β-brass (ZnCu) was studied in PBEsol, where its crystallographic density Dx equals 8.657 g/cc, its mean nearest-neighbour (NN) spacing equals 2.523 Å, its a-axis length equals 2.913 Å and its mean distance between the zinc site and the 8 closest atoms equals 2.523 Å. In the lab, it shows a density of 8.32 g/cm³ (zhanghengite, calculated from X-ray cell) and a = 2.94 Å (β', B2, phase below 450 °C).